Computed values

[SevenNet-l3i5 (machine-learned potential)] (001)-oriented MoCo2 surface in Cmcm, 10.2 Å thick layer: surface energy γ = 2.7 J/m^2
[HISS] (010)-oriented Ru3CuAl8 surface in Immm, 12.5 Å thick layer (remark: doubtful: it includes the strain energy of another functional's geometry): surface energy γ = 1.7 J/m^2
[DFT-PBEsol] Zr2Ni2Sn in P42/mnm, (100) surface, 3.5 Å film: surface energy γ = 2.1 J/m^2
[hybrid DFT (HSE06)] (11-20)-oriented NiAg2Al5 surface in R3m, 5.7 Å thick layer (remark: doubtful: it includes the strain energy of another functional's geometry): surface energy γ = 1.0 J/m^2